We ran DFT (r2SCAN) on hexagonal scandium monotelluride (#194) and found that its enthalpy of formation is -1.32 eV per atom. We ran r²SCAN+rVV10 on cubic Pb$_3$CdSe$_4$ (#221) and found that its enthalpy of formation is -0.62 eV per atom. We ran r²SCAN+rVV10 on tetragonal BaGa$_2$Te$_4$ (#97) and found that its enthalpy of formation is -0.93 eV per atom. When cubic Nb$_6$NiRh (#200) is calculated with DFT (r2SCAN), the enthalpy of formation is -0.19 eV per atom. When orthorhombic V$_2$IrB$_2$ (#58) is calculated with DFT (r2SCAN), the enthalpy of formation is -0.75 eV per atom. We ran DFT (r2SCAN) on RbN2 (Immm) and found that its enthalpy of formation is -0.20 eV per atom. We ran DFT (r2SCAN) on monoclinic MgCd$_2$Te$_3$ (#9) and found that its enthalpy of formation is -0.73 eV per atom. When Ba2V3O8(OH) (P21/m) is calculated with r²SCAN+U, the enthalpy of formation is -2.73 eV per atom.